Calculated properties

According to DFT-r2SCAN, Zn2P2O7 (P-1) has a hole eff. mass (11° from [101]) of 0.91 m0, a hole eff. mass (16° from [11−1]) of 1.5 m0 and a hole eff. mass (15° from [1−1−1]) of 6.7 m0.
According to DFT-r2SCAN, TlMnScS3 (Cmcm) has a hole eff. mass (c direction) of 1.1 m0, an effective mass of holes in the b direction of 1.1 m0 and an effective mass of holes in the a direction of 1.6 m0.
At the r2SCAN+rVV10 level, Ca3SbP (Pmmn) shows an effective mass of holes in the b direction of 0.29 m0, an effective mass of holes in the a direction of 2.2 m0 and a hole eff. mass (c direction) of 5.0 m0.
According to r2SCAN+U, Mg2Mn3O8 (R-3m) has a m_h (∥ ab) of 2.2 m0 and a hole eff. mass (c direction) of 7.5 m0.
According to DFT-r2SCAN, CsPuWO6 (Imma) has an effective mass of holes in the b direction of 3.3 m0, a hole eff. mass (c direction) of 3.6 m0 and an effective mass of holes in the a direction of 7.2 m0.
According to DFT-r2SCAN, SrZn2As2 (P-3m1) has a m_h (∥ ab) of 0.27 m0 and a hole eff. mass (c direction) of 0.63 m0.
At the r2SCAN+rVV10 level, FrNa2TaSe4 (I-42m) shows a m_h (∥ ab) of 1.9 m0 and a hole eff. mass (c direction) of 2.5 m0.
According to r2SCAN+rVV10, C10H16ClNO4 (P21/m) has an effective mass of holes in the a direction of 0.96 m0.
According to DFT-r2SCAN, AgMg2InS4 (Cm) has an effective mass of holes in the b direction of 0.42 m0 and a hole effective mass m_h* at 3° from [001] of 3.6 m0.
At the r2SCAN+rVV10 level, C11H19NO5 (P21) shows a hole effective mass m_h* at 2° from [100] of 43 m0.
According to r2SCAN+rVV10, ScPS4 (P21/c) has an effective mass of holes in the b direction of 1.1 m0, a hole effective mass m_h* at 13° from [001] of 1.2 m0 and a hole effective mass at 13° from the normal to the bc plane of 7.2 m0.
At the DFT-r2SCAN level, CdPa2O6 (Immm) shows an effective mass of holes in the b direction of 0.74 m0, a hole eff. mass (c direction) of 1.4 m0 and an effective mass of holes in the a direction of 2.4 m0.
At the r2SCAN+rVV10 level, K2CeMgSe4 (P2/m) shows a hole effective mass m_h* at 7° from [100] of 1.2 m0, an effective mass of holes in the b direction of 3.9 m0 and a hole effective mass m_h* at 7° from the (001) normal of 4.9 m0.
At the r2SCAN+U level, InWOF2 (P4/mmm) shows a m_h (∥ ab) of 2.9 m0 and a hole eff. mass (c direction) of 1.2 m0.
At the r2SCAN+U level, Li4NiTaO6 (C2) shows an effective mass of holes in the b direction of 1.8 m0, a hole effective mass m_h* at 18° from the (001) normal of 2.3 m0 and a hole effective mass m_h* at 18° from [100] of 18 m0.
At the DFT-r2SCAN level, K2TaNbO6 (P4mm) shows a m_h (∥ ab) of 1.2 m0 and a hole eff. mass (c direction) of 49 m0.
At the DFT-r2SCAN level, NaLaP4O12 (P21/c) shows a hole effective mass m_h* at 2° from the (001) normal of 5.4 m0 and an effective mass of holes in the b direction of 11 m0.
At the r2SCAN+U+rVV10 level, RbTlMnBr4 (P21/m) shows an effective mass of holes in the b direction of 6.0 m0, a hole effective mass m_h* at 13° from [001] of 14 m0 and a hole effective mass at 13° from the normal to the bc plane of 20 m0.
At the DFT-r2SCAN level, K2TlNpO5 (Immm) shows an effective mass of holes in the b direction of 0.71 m0 and an effective mass of holes in the a direction of 1.4 m0.
At the r2SCAN+rVV10 level, KPmSe2 (R-3m) shows a m_h (∥ ab) of 0.53 m0 and a hole eff. mass (c direction) of 2.7 m0.
According to DFT-r2SCAN, ZnSiP (C2/m) has an effective mass of holes in the b direction of 0.17 m0, a hole eff. mass (17° from [10−1]) of 0.68 m0 and a hole effective mass at 21° from the normal to the bc plane of 1.6 m0.
At the r2SCAN+rVV10 level, SrAg2SnSe4 (I222) shows an effective mass of holes in the b direction of 0.25 m0, an effective mass of holes in the a direction of 0.29 m0 and a hole eff. mass (c direction) of 0.87 m0.
According to r2SCAN+rVV10, Cs2NbOCl5 (I4mm) has a m_h (∥ ab) of 3.9 m0 and a hole eff. mass (c direction) of 2.2 m0.
According to r2SCAN+rVV10, KPtPS4 (I4/mcm) has a m_h (∥ ab) of 3.8 m0 and a hole eff. mass (c direction) of 0.95 m0.
According to r2SCAN+U, UGeMoO6 (P42nm) has a m_h (∥ ab) of 15 m0 and a hole eff. mass (c direction) of 4.0 m0.
At the r2SCAN+rVV10 level, Cd2Sn2As3P (C2) shows a hole effective mass m_h* at 5° from [100] of 0.20 m0, a hole effective mass m_h* at 5° from the (001) normal of 0.40 m0 and an effective mass of holes in the b direction of 0.41 m0.
According to r2SCAN+U, LuNiF6 (C2/m) has an effective mass of holes in the b direction of 0.87 m0 and a hole eff. mass (c direction) of 1.1 m0.
According to DFT-r2SCAN, Na3Th2NpN6 (C2/m) has an effective mass of holes in the b direction of 0.85 m0 and an effective mass of holes in the a direction of 0.97 m0.
At the r2SCAN+rVV10 level, Na3NpPu3S8 (R-3m) shows a m_h (∥ ab) of 7.6 m0.
According to DFT-r2SCAN, Li3TbDy2S6 (C2/m) has a m_h* (⊥ ab plane) of 0.45 m0, an effective mass of holes in the a direction of 2.2 m0 and an effective mass of holes in the b direction of 2.2 m0.
According to DFT-r2SCAN, Tl3NbO4 (Imm2) has an effective mass of holes in the b direction of 0.73 m0, an effective mass of holes in the a direction of 1.4 m0 and a hole eff. mass (c direction) of 1.5 m0.
At the r2SCAN+rVV10 level, CaSn2N2 (R-3m) shows a m_h (∥ ab) of 2.4 m0 and a hole eff. mass (c direction) of 0.23 m0.